Computed values

r²SCAN on r²SCAN+rVV10 geometries gives a C atom (bonded to H, C and 2 Co) of intact adsorbed dicobalt hexacarbonyl tert-butylacetylene on clean surface of InGaZnO4 in the amorphous phase (θ = 0.86 nm⁻²) (remark: one small patch, and a learned potential made the glass) a ground-state QTAIM charge of C of -0.34 e, a net Bader charge of the core-ionized carbon atom, core-hole charge included of -1.25 e and an increase in the adsorbate's Bader electron population with the core hole (an overestimate of the charge transfer) of 0.09.

PBEsol predicts that Cl substituting on the Al site at the (211) twin interface in the θ phase CuAl2 (1 solute atom per 0.74 nm²) (remark: not checked against measurements; the solute relaxes over 1 Å off that site) has a solute binding energy at the most stable site relative to a substitutional site in bulk CuAl2, negative if bound of -0.79 eV.

a collision-limit estimate on r²SCAN-D4//PBE0-D3(BJ) gives the gas-phase reaction Pt(triaz)2 → Pt(triaz) + triaz (triaz: 1,3-diisopropyltriazenido) (remark: not checked against measurements) a log10 of the upper limit to the high-pressure-limit rate constant (s⁻¹) at 200 °C of -23.5, a log10 of the upper limit to the high-pressure-limit rate constant (s⁻¹) at 300 °C of -15.4 and a log10 of the upper limit to the high-pressure-limit rate constant (s⁻¹) at 400 °C of -9.8.

PBEsol on HSE06 geometries gives the vacancy-fluorine pair (v_O–F_O) in corundum (Al2O3) (charge 0, spin 1/2, about C1 symmetry, nucleus: Al with 4 O at 1.84 to 1.97 Å and 1 F at 2.07 Å, 2.62 Å from the atom with the most spin) (remark: the isotropic part lacks core polarization) a ²⁷Al Fermi contact coupling A_iso of 704 MHz and an axial part b of the aluminum-27 hyperfine interaction (A∥ = A_iso + 2b) of 22.1 MHz.

scalar-relativistic MP2 gives an isolated neutral Si–Ga atom pair (lowest state found, head-on (180° c.m. scattering), c.m. energies) (remark: not checked against measurements) an internuclear separation at closest approach for E = 1 eV of 1.747 Å, an internuclear separation at closest approach for E = 3 eV of 1.638 Å, an internuclear separation at closest approach for E = 10 eV of 1.434 Å, an internuclear separation at closest approach for E = 30 eV of 1.183 Å, an internuclear separation at closest approach for E = 100 eV of 0.902 Å and an internuclear separation at closest approach for E = 1000 eV of 0.4728 Å.

ωB97X-D3(BJ) predicts that gaseous IrOBr3 (name: tribromooxoiridium) has an Ir Hirshfeld charge of 0.42 e, an O Hirshfeld charge of -0.19 e and a net charge on each Br atom from Hirshfeld population analysis of -0.08 e.

rev-vdW-DF2 gives MoO2* → MoO* + O* on Mo(110) with 10.7 × 10¹⁴ O atoms/cm² present beforehand (supercell area of 1.12 nm²) (remark: this method missed its lab check on clean surfaces' barriers; the layer has a lower arrangement that the search missed; the barrier may be too high, as the path starts above the reactants' lowest state; the saddle has no imaginary mode on a rigid slab; the layer rearranges into a higher form than its reference, and a lower one may exist; the barrier may be too low, as DFT didn't follow the whole path; the clean surface's value is doubtful) a ΔΔE_TS (covered − clean, each vs. gas phase) of 2.83 eV.

harmonic transition-state theory on optB88-vdW//rev-vdW-DF2 predicts that SiCl3(ads) → SiCl2(ads) + Cl(ads) on NiSi(111) with mixed Ni/Si termination (remark: the same calculation in rev-vdW-DF2 missed its lab check on barriers) has a log10(k_1/s⁻¹), forward step, T = 200 °C of 10.6, a log10(k_1/s⁻¹), forward step, T = 300 °C of 10.9, a log10(k_1/s⁻¹), forward step, T = 400 °C of 11.2 and a log10 of the reverse rate constant in s⁻¹ at 300 °C, per site at unit coverages of 5.7.

LAK on r²SCAN geometries predicts that an O atom (bonded to 1 In and 2 Zn; 3.68 Å from the defect) at interstitial H (charge +1; as a hydroxyl; nearest metals Zn at 2.5 Å, In at 2.6 Å, In at 2.7 Å, In at 3.1 Å and Ga at 3.2 Å) in amorphous In-Ga-Zn-O (In:Ga:Zn = 5:1:6) (remark: such values missed their lab check; a learned potential made the glass) has a ¹⁷O quadrupole coupling C_Q (eQV_zz/h) of 4.35 MHz.

r2SCAN predicts that an O atom (bonded to 3 In and 1 Zn; 2.86 Å from the defect) at an O vacancy holding two H (charge +2; as one H on metal and a hydroxyl; the missing O was bonded to 1 In and 2 Zn; nearest metals Zn at 1.9 Å, In at 2.2 Å, Zn at 2.4 Å, In at 3.1 Å and Zn at 3.6 Å) in amorphous In-Ga-Zn-O (In:Ga:Zn = 2:1:3) (remark: such values missed their lab check; a learned potential made the glass) has a ¹⁷O quadrupole coupling C_Q (eQV_zz/h) of 3.55 MHz and an electric-field-gradient (EFG) asymmetry η of 0.24.

r²SCAN+rVV10 gives wurtzite AlN carrying Ti on the cation sublattice at 4.17% site occupancy and C on the anion sublattice at 4.17% site occupancy (no applied stress, one SQS realization with cell contents Al46Ti2C2N46, uniformly poled (one domain)) a clamped-ion piezoelectric coefficient e33 of -0.50 C/m2, an internal-strain part of the piezoelectric stress constant e33 of 2.06 C/m2 and a clamped-ion C33 of 459 GPa.

PBEsol predicts that polar orthorhombic (Pca21) Hf0.5Zr0.5O2 with Sc on 12.5% of the cation sites and Ta on 12.5% of the cation sites (stress-free, one quasi-random Hf12Zr12Sc4Ta4O64 cell, uniform polarization reversal with oxygen crossing the cation planes, through Pbcm) (remark: the same calculation in r2SCAN+rVV10 missed its lab check; real films switch at far lower fields) has an intrinsic E_c from the steepest slope of the path (forward) of 17.7 MV/cm and an intrinsic coercive field from the maximum slope of the switching path, backward of 16.7 MV/cm.

r²SCAN on r²SCAN+rVV10 geometries gives a surface Ru atom (bonded to 6 Al and 4 Ru, and to 2 C and Co of the adsorbate; 0.3 Å above the adsorbate-free surface's top heavy atom; one of 2 alike) beside intact adsorbed CoCp2 on bare, unpassivated (110) RuAl (θ = 1.00 nm⁻²) (remark: partly dissociated, with a bond stretched by over 18%; at best metastable, as a reacted form is lower) a ground-state QTAIM charge of Ru of -1.29 e and a net Bader charge of the core-ionized ruthenium atom, core-hole charge included of -1.21 e.

r²SCAN+rVV10 gives SF4 on an otherwise clean Ru(0001) surface (molecular adsorbate, areal density 0.99 nm⁻²) (remark: at best metastable, as a reacted form is lower in r2SCAN+rVV10) a net Bader charge of the adsorbate of -0.80 e and a work function shift upon adsorption of 0.57 eV.

r²SCAN+rVV10 gives a C atom (in C2F3O2, which has no bond to the surface; bonded to 2 O and C) of reacted CF3COOH (split into C2F3O2 (with no bond to the surface) and H (on N)) on (0001) surface of β-Si3N4 with NH2 and NH coverages of 6.0 and 6.0 nm⁻² (θ = 0.67 nm⁻²) (remark: other products may be lower) a length of the shortest carbon–oxygen bond of 1.23 Å, a longest C–O bond length of 1.26 Å, an internuclear distance of the carbon-carbon bond of 1.56 Å and a height h above the top non-H atom of the adsorbate-free slab of 1.7 Å.

ωB97X-D3(BJ) gives an intermediate in the gas-phase ligand-exchange reaction NbCl5 + AlH(CH3)2 → NbHCl4 + Al(CH3)2Cl (S = 0, new bonds formed and old bonds not yet broken) a Nb–Cl separation for the bond that undergoes scission in the reaction of 2.58 Å, a Mayer bond index of the Nb-Cl bond that the reaction cleaves of 0.56, an Al–H separation for the bond that undergoes scission in the reaction of 1.75 Å, a Mayer bond index of the Al-H bond that the reaction cleaves of 0.31, a Nb–H distance (bond formed in the reaction) of 1.84 Å and a MBO(Nb–H) for the bond formed during the reaction of 0.59.

HSE06 + one-dimensional multiphonon theory gives Ni on Ge's site in diamond-cubic Ge in Fd-3m (net spin 1 μB at charge -1 and 2 μB at charge -2) (remark: the spin is unsure; from an extrapolated curve; other routes probably dominate; such values missed their lab check badly, and real capture can be far faster) a hole capture cross-section σ_p at 300 K via direct multiphonon emission, defect charge q = -2 before capture of 7.8e-19 cm², a hole capture cross-section σ_p at 150 K via direct multiphonon emission, defect charge q = -2 before capture of 9.1e-23 cm², a hole capture cross-section σ_p at 450 K via direct multiphonon emission, defect charge q = -2 before capture of 4.8e-17 cm², a nonradiative hole capture coefficient at 300 K, direct multiphonon emission, for a centre initially in charge state -2 of 1.5e-11 cm³/s and an activation energy of the hole capture cross section near 300 K for charge state -2 of 0.30 eV.

HSE06 predicts that interstitial H in non-crystalline In-Zn oxide of metal ratio In:Zn = 5:1 (sample #7 (174 atoms), Fermi level at the CBM, relative to ½H2) (remark: a learned potential made the glass; not checked against measurements) has a minimum formation energy among the sites for charge +1 of -1.60 eV and a formation energy at the most stable site in charge state -1 (hydride only at charge -1) of 0.98 eV.

r²SCAN+rVV10 gives a free-standing (011) film of 8 cation layers cut from antipolar orthorhombic (Pbca) ZrO2 (indexed on a 10.1 × 5.3 × 5.1 Å cell, bare) (remark: not checked against measurements) an effective coordination number in cation layer 1 from the surface, averaged over both faces of 4.7, an effective coordination number in cation layer 2 from the surface, averaged over both faces of 6.3, an effective coordination number in cation layer 3 from the surface, averaged over both faces of 6.8 and an effective coordination number in cation layer 4 from the surface, averaged over both faces of 6.8.

LDA predicts that magnesium- and zirconium-codoped wurtzite AlN, with 16.7% and 16.7% of cation sites occupied, respectively ((0001) film, +3% epitaxial strain, one Al32Mg8Zr8N48 SQS supercell) (remark: the same calculation in r2SCAN+rVV10 missed its lab check) has a kt² of 41.6 %.

r2SCAN gives an O atom (bonded to 2 In, 1 Ga and 1 Zn; 2.74 Å from the defect) at an O vacancy holding two H (charge 0; as two H on metals; the missing O was bonded to 3 In; nearest metals In at 2.1 Å, In at 2.1 Å, In at 2.1 Å, Ga at 3.2 Å and Zn at 3.7 Å) in amorphous In-Ga-Zn-O (In:Ga:Zn = 1:2:1) (remark: such values missed their lab check; a learned potential made the glass) a ¹⁷O quadrupole coupling C_Q (eQV_zz/h) of -2.30 MHz and an electric-field-gradient (EFG) asymmetry η of 0.80.

rev-vdW-DF2 predicts that an adlayer of Cp on Si-terminated HfSi(210) (axes b < c < a) (supercell area of 2.14 nm²) (remark: not checked against measurements) has an E_f per adsorbate at 3.3 nm⁻² (average, referenced to CH4(g) and H2(g)) of 4.64 eV and an E_f per adsorbate at 3.7 nm⁻² (average, referenced to CH4(g) and H2(g)) of 4.71 eV.

PBEsol predicts that B2 MgAu in Pm-3m, No. 221 (r2SCAN-relaxed structure) has an average Fermi velocity of 13.8 ×10⁵ m/s.

PBEsol at r²SCAN's lattice gives the nitrogen-carbon pair (N_i–C_Si) in diamond cubic Si (charge +1, Cs symmetry, local vibrational mode: the highest of 5, mainly a stretch of Si-N) an ω_harm (64-site cell, 1 k-point) of 854 cm⁻¹.

LAK gives the Si_Ti substitutional defect in the TiN(001)/m-HfO2(010)/TiN(001) heterostructure with 3.7 O/nm² in excess (outermost electrode layer at interface 1, site coordinated by 5 N + 1 O, 9.4×10¹³ cm⁻²) (remark: one site in one model; not checked against measurements) an energy of formation with respect to silicon and hexagonal close-packed titanium, evaluated at the electrode Fermi level of 3.28 eV.

r2SCAN gives an antimony atom occupying a boron lattice site in c-BN a nearest-neighbor Sb-N distance (charge state +2) of 1.86 Å, a displacement of Sb from the lattice site in charge state +2 of 0.01 Å, a nearest-neighbor Sb-N distance (charge state +1) of 1.90 Å, a displacement of Sb from the lattice site in charge state +1 of 0.16 Å, a nearest-neighbor Sb-N distance (charge state 0) of 1.91 Å and a displacement of Sb from the lattice site in charge state 0 of 0.30 Å.

scalar-relativistic r²SCAN gives an isolated neutral Ne–Cr atom pair (lowest state found, E_int/V_nn, with V_nn the nuclear repulsion energy) (remark: not checked against measurements) a φ(r = 1.5 Å) of 0.00230, a φ(r = 1.6 Å) of 0.00167, a φ(r = 1.8 Å) of 0.000833, a φ(r = 2 Å) of 0.000444, a φ(r = 2.2 Å) of 0.000251 and a φ(r = 2.4 Å) of 0.000147.

ωB97X-D3(BJ) predicts that gaseous Al(SiH3)⁺ (doublet, cation of: (silyl)aluminium) has an Al Hirshfeld charge of 0.72 e, a Hirshfeld partial charge on the silyl ligand of 0.28 e, a Hirshfeld atomic spin population of aluminum of 0.60 and a Hirshfeld spin on the silyl ligand of 0.39.

harmonic transition-state theory on r²SCAN+rVV10//rev-vdW-DF2 predicts that the surface dissociation step N2(ad) → 2 N(ad) on iridium(211) (remark: the same calculation in rev-vdW-DF2 missed its lab check on barriers; a much lower path may exist) has a log10(k_1/s⁻¹), forward step, T = 200 °C of -3.9, a log10(k_1/s⁻¹), forward step, T = 300 °C of -1.2, a log10(k_1/s⁻¹), forward step, T = 400 °C of 0.6, a log10 of the reverse rate constant in s⁻¹ at 300 °C, per site at unit coverages of -4.0 and a log10 of the reactive uptake coefficient per gas-surface collision at T = 300 °C of -7.0.

rev-vdW-DF2 predicts that Al(CH3)3 on a clean IrO2(110) slab (coverage 0.83 per nm², reacted: split into AlCH3 (on Ir and O), CH3 (on O) and CH3 (on Ir), 2 Al-C bonds opened) (remark: the same calculation in r2SCAN+rVV10 missed its lab check; the thin slab distorts; counts from the monomer, though the vapour can be largely dimers; other products may be lower) has an adsorption energy of the reacted state relative to the gas-phase molecule (negative if exothermic) of -5.03 eV.

harmonic transition-state theory on r²SCAN+rVV10//rev-vdW-DF2 predicts that COOH(ads) → CO2(ads) + H(ads) on RhAl(110) with mixed Al/Rh termination (remark: the same calculation in rev-vdW-DF2 missed its lab check on barriers) has a log10(k_1/s⁻¹), forward step, T = 200 °C of 1.6, a log10(k_1/s⁻¹), forward step, T = 300 °C of 3.6, a log10(k_1/s⁻¹), forward step, T = 400 °C of 5.1 and a log10 of the reverse rate constant in s⁻¹ at 300 °C, per site at unit coverages of 2.3.

one-shot HSE06 on r²SCAN+rVV10 orbitals and geometries gives a free-standing HfO2 slab (parent phase: polar orthorhombic Pca21, orientation: (001), cation layers: 6) (c-axis polarization, per 26 Å² cell: 1 extra F⁻ on the positive side, 1 extra H⁺ on the negative side) (remark: not checked against measurements; sensitive to the arrangement of H; the k-mesh can miss a band edge) an electron affinity (EA) based on the bulk conduction band edge, on the face with positive polarisation charge of 1.25 eV and a bulk-referenced electron affinity (negative polarization face) of 1.34 eV.